Simulation summary

With r²SCAN, we obtain for Pm₃OSF₅ (space group No. 6) (remark: 4f levels left out) an energy above hull (E_hull) of 0.0 meV per atom and a crystal density of 6.29 g/cm³.
With r²SCAN, we obtain for FeCo₂ (space group No. 10) a μ_Fe of 2.90 μ_B.